Na2K2OICl (I4mm, #107) by MACE-MPA-0 (machine-learned potential) → average volume per atom 29.4 Å^3/atom
Ta2O5 (tantalum(V) oxide) (Cmmm, #65), neutral Ta vacancy (VTa), 28-atom cell, Ta-rich by PBEsol → E_f 13.55 eV
TaNb2Ru9 (P-3m1), (0001) surface, 6.7 Å film by PBEsol → average nearest-neighbor distance 2.649 Å, slab thickness between the outermost nuclei 4.308 Å, shortest interatomic distance 2.629 Å
YTaO4 (yttrium tantalate) (I-4m2, #119), (100) facet, 6.0 Å film by PBE → ionisation energy 5.57 eV
rock-salt tin(II) selenide, neutral Sn on the Se site (SnSe), 32-atom cell by PBE → mean radial shift ⟨Δr⟩ of the defect's first neighbours (negative if inward) 0.038 Å, max. displacement of host atoms 0.038 Å
tellurium-I, (0001) facet, 6.0 Å film by LDA → surface energy σ 0.30 J/m²
AuTlP2 (R3m, #160), (11-20) facet, 8.1 Å film by r2SCAN → N(E) within ~0.2 eV of E_F 0.488 states/eV per atom
K2NbBiO6 (Fm-3m) by PBE → cell parameter a 8.249 Å